First-principles data

## InGaZnO4 with an amorphous structure, Zn atom (neighbours O at 1.91, 1.98 and 2.01 Å; H at 1.74 Å; nearest metal Ga at 2.91 Å; 1.74 Å from the defect) at an O vacancy holding two H (charge +2; as one H on metal and a hydroxyl; the missing O was bonded to 2 In, 1 Ga and 1 Zn; nearest metals In at 2.0 Å, Zn at 2.1 Å, Ga at 2.3 Å, In at 2.8 Å and Zn at 3.2 Å)
r2SCAN meta-GGA results
remark: not checked against measurements; a learned potential made the glass; without the cell's charged background, about 0.2 eV higher per unit of positive charge; with the core hole its sign may differ
initial-state zinc 1s core-electron binding energy minus its mean value in the film without defects: 0.89 eV
initial-state Zn 1s core-level shift (CLS) from the same atom's binding energy in the pristine structure: 0.80 eV